Compound & Space group & Method & Remark & Enthalpy of mixing ΔH_mix from the P4mm end members Pb2ZrTiO6 and Pb2HfTiO6 [meV/atom] \\
\hline
Pb4HfZrTi2O12 & I4mm, No. 107 & DFT-PBE & doubtful: it includes the strain energy of another functional's geometry & 0.783 \\